DFT results

According to RPBE, V₂GaC(0001) [P6₃/mmc] has a non-dissociative N₂ adsorption energy with the RPBE functional of -1.41 eV.
According to RPBE, Zr₂TcIn(110) [Fm3̄m] has a non-dissociative N₂ adsorption energy with the RPBE functional of -1.36 eV.
According to RPBE, Ni₁₃In₉(023) [C2/m] has a non-dissociative N₂ adsorption energy with the RPBE functional of -0.40 eV.
At the RPBE level, Zr₃InN(130) [Cmcm] shows a non-dissociative N₂ adsorption energy with the RPBE functional of -1.50 eV.